monoclinic hafnium dioxide, tin substitutional on hafnium paired with a hydrogen interstitial (Sn_Hf–H_i), M_tot = 0 μ_B at q = +1, M_tot = 1 μ_B at q = 0 by DD-r2SCAN (remark: one charge is never the lowest (negative U); the host also self-traps holes; such values missed their lab check) => vertical PL energy, valence band hole captured by the defect at q = 0 3.56 eV, vertical optical ionization energy, hole to the valence band, initial charge state +1 6.22 eV